r2SCAN predicts that an O atom (bonded to 1 In, 1 Ga and 1 Zn; 3.87 Å from the defect) at an O vacancy (charge 0; the missing O was bonded to 2 In, 1 Ga and 1 Zn; nearest metals In at 1.8 Å, Zn at 1.9 Å, Ga at 2.2 Å, In at 2.7 Å and Zn at 3.2 Å) in amorphous InGaZnO4 (remark: not checked against measurements; a learned potential made the glass; with the core hole its sign may differ) has an O 1s BE shift (initial state only) vs. mean O BE of the defect-free film of -0.24 eV and a defect-induced initial-state shift in the O 1s binding energy of the same atom of 0.03 eV.
a mean-field microkinetic model on optB88-vdW//rev-vdW-DF2 (worse than guessing on published processes) predicts that thermal ALD of Ni2Si on Ni-terminated δ-Ni2Si(100) (axes b < a < c) from Ni(dmap)2, then Si2Cl6, then H2 (doses: 10 Pa for 2 s then 100 Pa for 10 s then 100 Pa for 10 s, with 5 s purges, dmap: 1-dimethylamino-2-propoxide) (remark: this model missed its lab check; growth from the precursor alone may be false; the model has no sink for the precursor's carbon, so any that stays limits growth; some by-products' volatility is assumed; no growth of Ni2Si, with solid C favoured; that may be false, as this functional puts deposition too far uphill; not yet steady; a gap in growth may be false, as a full layer can jam in the model) has a net Ni atom uptake per ALD cycle at 100 °C of 0.076 atoms/nm² and a net Si atom uptake per ALD cycle at 100 °C of 0.015 atoms/nm².
harmonic transition-state theory on r2SCAN+rVV10//rev-vdW-DF2 predicts that the reaction cyclo[C(CHCH2)CHCHCHCHCH]* + O* → cyclo[C(CHCH)CHCHCHCHCH]* + OH* on Mo(321) (remark: the same calculation in rev-vdW-DF2 missed its lab check on barriers) has a 200 °C forward rate constant per site at unit coverages, log10(k/s⁻¹) of -1.3, a 300 °C forward rate constant per site at unit coverages, log10(k/s⁻¹) of 1.2, a 400 °C forward rate constant per site at unit coverages, log10(k/s⁻¹) of 3.0 and a log10 of the site-normalized backward rate constant in s⁻¹ at unit coverages, 300 °C of 5.0.
HSE06 on r2SCAN geometries gives a Zn atom (bonded to 4 O; 3.32 Å from the defect) at an O vacancy holding one H (charge -1; as H on metal; the missing O was bonded to 1 In and 3 Zn; nearest metals Zn at 1.6 Å, Zn at 1.8 Å, In at 2.0 Å, Zn at 2.2 Å and Zn at 3.1 Å) in In-Ga-Zn oxide (amorphous, 5:1:6 metal atomic ratio) (remark: such values missed their lab check; a learned potential made the glass; it may ionize in a larger cell; metals trap two of the electrons, and in HSE06 such forms are almost never as stable as charge +1) a nuclear quadrupole coupling constant C_Q of ⁶⁷Zn of 25.6 MHz.
r2SCAN+rVV10 gives wurtzite Al0.75Sc0.25N doped with 2.08% Lu on the cation sites (stress-free, one quasi-random Al35Sc12LuN48 cell) (remark: not checked against measurements) a unit-cell dimension a of 3.231 Å and a c-axis lattice parameter of 5.012 Å.
PBEsol ΔSCF on r2SCAN+rVV10 geometries predicts that a Cl atom (bonded to 3 W of the surface) of the adsorbed product of the step SiH2Cl2 → SiH2Cl* + Cl* on pristine W(110) (coverage 0.88 per nm²) (remark: not checked against measurements; the product may have lower forms) has a ΔBE(Cl 2p3/2) vs. Cl bonded to Si in SiH2Cl2(g) (adsorbate-free surface work function Φ added) of -1.85 eV.
r2SCAN+rVV10 gives NF3 on H-terminated Si(111), all top-layer Si dangling bonds capped by H (coverage 0.87 per nm², intact) (remark: not checked against measurements; at best metastable, as a reacted form is lower in r2SCAN+rVV10) an energy of adsorption, negative when adsorption is favorable of -0.14 eV.
HSE06-D3(BJ)//r2SCAN+rVV10 predicts that the reaction Ga(acac)2* + F* → Ga vacancy + GaF(acac)2(g) at a top Ga atom (originally bonded to 5 F) on amorphous GaF3 (1.39 nm² cell) (remark: not checked against measurements; a state may be metastable; one site of one small amorphous model) has an E_des of the etch product of 2.83 eV.
HSE06 on r2SCAN geometries gives an Co atom dissolved interstitially in amorphous Si3N4 (charge +1, Fermi level at mid-gap, mean over cells' lowest sites) (remark: not checked against measurements; a learned potential made the glass; the guest binds to a flaw of the glass in some cells) a solution energy referenced to the isolated Co atom of -2.57 eV.
LDA predicts that Ca-substituted polar orthorhombic Hf0.5Zr0.5O2 with Ca on 3.12% of cation sites and 1.56% of the O sites vacant to compensate it ((001) film at 0% biaxial strain, one quasi-random Zr16Hf15CaO63 cell, uniform polarization reversal with oxygen crossing the cation planes, through Pbcm) (remark: not checked against measurements) has a polarization switching barrier of 152.2 meV per formula unit, a ΔE between final and initial polarization states, E_final − E_initial, with dopants kept on their original sites of 0.5 meV per formula unit and a P_s = ΔP/2 along the c axis of 65.8 μC/cm².
rev-vdW-DF2 predicts that an adlayer of CH2CHCH2 on Si-terminated NiSi2(111) (1.15 nm² cell) (remark: not checked against measurements) has a mean energy of formation per adsorbate from CH4(g) and H2(g) at 0.9 per nm² of 2.26 eV, a mean energy of formation per adsorbate from CH4(g) and H2(g) at 1.7 per nm² of 2.32 eV and a mean energy of formation per adsorbate from CH4(g) and H2(g) at 7.8 per nm² of 2.90 eV.
HSE06 predicts that a nearest-neighbor N_O–H_i pair in baddeleyite-type hafnium oxide (in its lowest form at each charge) (remark: the pair may not be bound; not checked against measurements) has a lowest principal elastic dipole moment at charge -2 and E_F = E_v (positive sign: defect expands the lattice) of -0.5 eV, a middle principal elastic dipole moment at charge -2, Fermi level at VBM (sign convention: positive expands the crystal) of 4.6 eV and a maximum eigenvalue of the elastic dipole tensor P_ij for q = -2 and E_F = E_VBM (positive = expansive) of 14.2 eV.